Calculated properties

Q: What does r²SCAN+rVV10 shifted to the HSE06 gap give for Cs2PdTeS (Imm2)?
A: The refractive index n (λ → ∞) is 2.43, the high-frequency dielectric constant ε∞ is 5.90, the refractive index n (λ = 589 nm) is 2.78, the zero-frequency electronic birefringence Δn(0) is 0.673, the birefringence at 589 nm is 1.162 and the direct absorption onset at α = 1 μm⁻¹ is 2.52 eV.

Task: estimate the r2SCAN result for Zn4GaAl7 (P-3m1).
Answer: color coordinate L* 94, color coordinate a* 0.00, CIE b* -1 and CIE 1976 a,b chroma 1

Q: What does r2SCAN give for Ni2CoTe2 (Ibam, No. 72)?
A: The color coordinate L* is 80, the color coordinate a* is 2, the CIE b* is 4 and the CIE 1976 a,b chroma is 4.

Task: estimate the r²SCAN+rVV10 result for TlGa2Cl8 (C2/m, No. 12).
Answer: ΔE to next VB (same spin) 1.05 eV

Task: estimate the r2SCAN result for Ba2PdCuP2 (P-6m2, No. 187).
Answer: C11 125 GPa, C12 54.6 GPa, C13 35.7 GPa, C33 114 GPa and C44 34.0 GPa

Task: estimate the r²SCAN+rVV10 result for Mg6SnBi2 (Immm, No. 71).
Answer: N(EF) including spin-orbit coupling 0.44 per eV per atom

Q: What does r2SCAN give for Ag6Au2Sb (Immm, No. 71)?
A: The C44 is 30.2 GPa, the C55 is 31.2 GPa and the C66 is 14.2 GPa.

Q: What does r²SCAN+U give for Sr2NiRhO6 (I4/m, No. 87)?
A: The ab-plane hole mass is 4.5 mₑ and the c-axis hole effective mass is 3.3 mₑ.